CuAgAu (C2/m, no. 12) by r²SCAN → intraband plasma frequency 7.44 eV, root-mean-square Fermi velocity 11.3 ×10⁵ m/s, resistivity–mean free path product (ρλ) 10.4 ×10⁻¹⁶ Ω m², minimum plasma frequency 7.05 eV, maximum plasma frequency 7.95 eV, figure of merit ρλ along the optimal transport axis 9.46 ×10⁻¹⁶ Ω m²
Rb<sub>2</sub>CeP<sub>2</sub>S<sub>7</sub> (C2, no. 5) by r2SCAN+rVV10 → minimum P–S interatomic distance 2.00 Å, minimum Ce–S interatomic distance 2.91 Å, minimum Rb–S interatomic distance 3.25 Å